First-principles data

Compound  Symmetry  Method  Volume [Å³ per atom]
AlGaP2  P3m1, #156  LDA  19.9